Formula  Symmetry  Case  Method  Plasma energy of the free electrons [eV]
Ca3Ni4Sn4  I-43m  -  r²SCAN, from the optical spectrum  2.70
CaFe$_2$Si$_2$  I4/mmm  -  r²SCAN, from the optical spectrum  2.12
Ti$_5$Os  C2/m  -  r²SCAN, from the optical spectrum  3.00
ScRuGe  P$\bar{6}$2m  -  r²SCAN, from the optical spectrum  2.86
SrCa$_2$Zn$_4$  Immm  -  r²SCAN, from the optical spectrum  4.71
Lu3Cu4Si4  Immm  -  r²SCAN, from the optical spectrum  3.31
Dy$_3$Co$_2$Ga$_9$  Immm  -  r²SCAN, from the optical spectrum  2.06
Fe$_3$CoAl$_4$  P4/mmm  -  r²SCAN, from the optical spectrum  2.79
Ga$_5$Ge  Cmmm  -  r²SCAN, from the optical spectrum  10.86
Sr$_3$YIr$_8$  P$\bar{4}$m2  -  r²SCAN, from the optical spectrum  2.27
Hf$_2$NbGe$_2$  P4/mbm  -  r²SCAN, from the optical spectrum  3.55
Ca3Cu6Zn2  Im-3m  -  r²SCAN, from the optical spectrum  4.34
Fe$_3$GaSi$_2$  P6/mmm  wavelength: 413, thickness: 10  r²SCAN, from the optical spectrum  2.60
Re2SbO6  C2/c  -  r²SCAN, from the optical spectrum  2.49
Hf$_4$MnZn$_3$  P4/mmm  -  r²SCAN, from the optical spectrum  2.68
Ta2VC3  P-3m1  -  r²SCAN, from the optical spectrum  4.27